{"formula": "Al₂AsP", "sg": "No. 115", "xc": "PBE", "remark": "doubtful: it includes the strain energy of another functional's geometry", "excess enthalpy over a mechanical mixture of F4̄3m AlP and F4̄3m AlAs [meV/atom]": 8.167}